DFT results

According to rev-vdW-DF2, monoclinic bismuth nitride (C2/m) has a mean distance from the Bi site to its 3 nearest neighbours of 3.031 Å.
At the r²SCAN+D3(BJ) level, monoclinic bismuth(III) sulfide (P2<sub>1</sub>/c) shows a mean distance from the Bi site to its 3 nearest neighbours of 2.700 Å.
At the r²SCAN+D3(BJ) level, monoclinic Bi<sub>2</sub>Te<sub>5</sub> (C2/m) shows a mean distance from the Bi site to its 3 nearest neighbours of 2.941 Å.